{"formula": "NH-terminated TiN(111) (1 ML of NH on the sites of the next N layer)", "case": "surface N atom (bonded to 3 Ti, and to Si of the adsorbate; 0.1 Å above the adsorbate-free surface's top heavy atom) beside the adsorbed product of the step N-H* + SiH(NMe2)3 → N-SiH(NMe2)2* + HNMe2, adsorbate coverage of 1.08 per nm²", "xc": "r2SCAN+rVV10", "remark": "an idealized termination; the product may have lower forms", "smallest bond length d(N–Ti) [Å]": 2.06, "largest bond length d(N–Ti) [Å]": 2.10, "N–Si bond length to the adsorbate [Å]": 1.71}